First-principles data

We ran r2SCAN on CdK2O2 (space group Pbcn) and found that its bulk modulus is 47 GPa.
We ran r2SCAN on Sc2Ni12P7 (space group P-6) and found that its bulk modulus is 195 GPa.
When CdHgSeTe (space group I212121) is calculated with r²SCAN+rVV10, the bulk modulus is 48 GPa.
We ran r2SCAN on MgN3Ti2 (space group P-3m1) and found that its bulk modulus is 240 GPa.
When Be2Co (space group Fd-3m) is calculated with r2SCAN, the bulk modulus is 165 GPa.
We ran r²SCAN+D4 on HgF (mercury(I) fluoride) (space group I4/mmm) and found that its bulk modulus is 50 GPa.
We ran r²SCAN+rVV10 on AlCuSe4Zn2 (space group I-42m) and found that its bulk modulus is 71 GPa.
We ran r²SCAN+rVV10 on Ag2CaSe4Si (space group I222) and found that its bulk modulus is 44 GPa.
Measurements on V3O5 (P2/c) find a bulk modulus of 269 GPa (single crystal, isothermal, linear PV fit, diamond anvil cell XRD). We ran r²SCAN+U on V3O5 (space group P2/c) and found that its bulk modulus is 210 GPa.
We ran r2SCAN on δ-Al3Ni2 (space group P-3m1) and found that its bulk modulus is 146 GPa.
When Al3Si (space group Pm-3m) is calculated with r²SCAN+rVV10, the bulk modulus is 89 GPa.
When PrPd2O4 (space group I41/a) is calculated with r2SCAN, the bulk modulus is 159 GPa.
When rock salt tin monoarsenide is calculated with PBEsol, the bulk modulus is 74 GPa.
When C14 YMg2 (space group P63/mmc) is calculated with r2SCAN, the bulk modulus is 45 GPa.
We ran r²SCAN+U on H3Mn2Mo2NaO10 (space group C2/m) and found that its bulk modulus is 57 GPa.
We ran r²SCAN+U on BaBi3Fe3O12Ti (space group R3) and found that its bulk modulus is 107 GPa.